Calculated properties

HSE06 ΔSCF on r2SCAN geometries gives a Ga atom (neighbours O at 1.81, 1.84 and 1.85 Å; H at 1.61 Å; nearest metal Zn at 2.95 Å; 1.61 Å from the defect) at an O vacancy holding one H (charge +1; as H on metal; the missing O was bonded to 1 Ga and 3 Zn; nearest metals Zn at 1.9 Å, Ga at 2.0 Å, Zn at 2.0 Å, Zn at 2.4 Å and Zn at 3.1 Å) in amorphous gallium zinc oxide with an atomic Ga:Zn ratio of 1:5 (remark: not checked against measurements; a learned potential made the glass; without the cell's charged background, about 0.2 eV higher per unit of positive charge) a Ga 2p core-level shift (CLS) from the mean Ga binding energy in the pristine film of -0.54 eV. ωB97X-D3(BJ) gives the transition state of the gas-phase protolysis VCl4 + N2H4 → V(NH2NH)Cl3 + HCl (doublet path) a bond-forming H···Cl distance of 1.72 Å and a Mayer bond order between the bond-forming H and Cl atoms of 0.43. HSE06 ΔSCF on r2SCAN+rVV10 geometries gives a C atom (in CHF2; bonded to H and 2 F, and to O of the surface) of reacted CF2 (turned into CHF2 (with H from the slab, on O)) on 4H-SiC(0001), with one OH on each top Si atom (coverage 1.02 per nm²) (remark: an idealized termination; other products may be lower) a BE(C 1s) relative to E_vac of the surface prior to adsorption (single-line experimental calibration) of 295.97 eV and a C 1s binding energy shift relative to the substrate peak of 8.12 eV. LAK on r2SCAN geometries predicts that a Zn atom (bonded to 4 O; 3.51 Å from the defect) at an O vacancy holding one H (charge +1; as H on metal; the missing O was bonded to 1 Ga and 3 Zn; nearest metals Zn at 1.8 Å, Zn at 1.9 Å, Zn at 2.8 Å, Ga at 3.0 Å and Zn at 3.2 Å) in amorphous gallium zinc oxide with an atomic Ga:Zn ratio of 1:2 (remark: such values missed their lab check; a learned potential made the glass; includes a lasting rearrangement of the glass) has a QCC C_Q for Zn-67 of -39.5 MHz.